Calculated properties

We ran mBJ on In₃Bi₃S₂Se₂Te₅ [Cm, no. 8] and found that its calculated band gap is 0.5 eV.
We ran HSE on ordered Cd₀.₄Zn₀.₆Se [R3m, no. 160] (in the unit cell of Cd₂Zn₃S₅) and found that its calculated Eg (direct) is 2.080 eV.
When Ru₃Rh₂Ag intermetallic [P3m1, no. 156] is calculated with GGA-PBEsol, the softest optical mode frequency at q = 0 (negative if unstable) is 64.05 1/cm, the phonon contribution to the basal-plane electrical resistivity at 300 K is 12.31 micro-ohm cm, the electron-phonon coupling constant λ is 0.610 and the conduction-electron mean free path at 300 K is 4.470 nm.
When Cu2AgZn [Pm] is calculated with PET-OMAD-S (machine-learned potential), the modulus of rigidity (Hill average) is 40.82 GPa, the Young's modulus (Voigt–Reuss–Hill average) is 110.6 GPa, the isotropic Poisson ratio (VRH) is 0.355, the speed of sound (longitudinal, polycrystalline) is 4.393 km s⁻¹, the isotropic aggregate VS is 2.083 km s⁻¹ and the Debye temperature ΘD from the average sound velocity is 294.8 K.
When AuGePSe [R3m] is calculated with WC, the N(E) within ~0.2 eV of EF is 0.214 states/eV per atom and the mean Fermi speed is 4.507 10⁵ m/s.
We ran r²SCAN on titanium hafnium antimonide (TiHfSb) [I4/mmm, no. 139] and found that its softest optical mode frequency at q = 0 (negative if unstable) is 87.20 1/cm.
We ran SG4 on Ba₃SrGe₂Se₈ [Pm, no. 6] and found that its volume is 29 A^3/atom.
When chalcopyrite CuGaTe2 [I-42d] (+3% uniaxial strain along [110]) is calculated with r²SCAN, the energy difference ΔE with respect to the unstrained lattice is 5.466 meV per atom and the σ_uniaxial (tensile > 0) is 2.106 GPa.
We ran r²SCAN on tantalum titanium nitride (TaTiN) [P3̄m1, no. 164] and found that its formation energy per atom is -1.2 eV/atom.
We ran MACE-MPA-0 (machine-learned potential) on hafnium zirconium tantalum nitride (Hf₂ZrTaN₄) [P3m1, no. 156] and found that its formation energy per atom is -1.6 eV/atom.
When SbSeCl [C2/m, no. 12] is calculated with GW (G₀W₀@r2SCAN), the calculated band gap is 1.6 eV.
When Cu3BiTe4 [C2/m] is calculated with r²SCAN, the softest optical mode frequency at q = 0 (negative if unstable) is 10.36 1/cm.
When alpha-Sn (ε_[110] = -2%, uniaxial) is calculated with GFN1-xTB (tight binding), the energy difference ΔE with respect to the unstrained lattice is 2.392 meV per atom and the σ_uniaxial (tensile > 0) is -1.142 GPa.
When scandium hafnium tantalum oxide (ScHfTaO₆) [P4₂nm, no. 102] (ε_[100] = +4.5%, uniaxial) is calculated with GGA-PBEsol, the volume is 12 A^3/atom.
We ran LDA on Pt2CuAl [I4/mmm] and found that its volume is 13 A^3/atom.
When Ba₃SrBr₄I₄ [I4mm, no. 107] is calculated with GGA-PBEsol, the volume is 36 A^3/atom.